| Formula | Space group | System | Method | Remark | ΔH_f [eV per atom] | observed |
|---|---|---|---|---|---|---|
| Au₂CuSn₃ intermetallic | Cmcm, No. 63 | - | PBEsol | - | -0.14 | - |
| Rh₅Co₇ intermetallic | P3m1, No. 156 | - | r2SCAN | doubtful: it includes the strain energy of another functional's geometry | 0.03 | - |
| CaTi₂In₄ intermetallic | I4/mmm, No. 139 | - | SCAN+rVV10 | - | -0.42 | - |
| CaScCu₂Ge₂ (calcium scandium copper germanide) | P3̄m1, No. 164 | - | MS2 | doubtful: it includes the strain energy of another functional's geometry | -0.57 | - |
| In₄GaB₃Sb₈ | P3m1, No. 156 | - | r2SCAN-L | - | 0.23 | - |
| Mg₃Ir₂CuIn₃ intermetallic | P6̄2m, No. 189 | - | HSE06 | doubtful: it includes the strain energy of another functional's geometry | -0.27 | - |
| DyNiSb₂ (dysprosium nickel antimonide) | P4/nmm, No. 129 | - | MS-PBEl | doubtful: it includes the strain energy of another functional's geometry | -0.76 | - |
| strontium carbonate | P2₁/m, No. 11 | - | HSE06 | - | -2.38 | SrCO3 (Pnma): formation enthalpy -1218.4 kJ/mol (298 K) |
| Ti₂NbAl₅ intermetallic | I4/mmm, No. 139 | - | HSE06 | doubtful: it includes the strain energy of another functional's geometry | -0.45 | - |
| Ge2TeS6 | C2/m | - | r2SCAN+rVV10 | - | -0.20 | - |
| Hg2SnGeP4 | I-4 | - | BEEF-vdW | - | 0.11 | - |
| ordered PtS₀.₅Te₁.₅ | C2/m, No. 12 | two-dimensional (2D) nanosheet, 1L | rVV10 | - | -0.20 | - |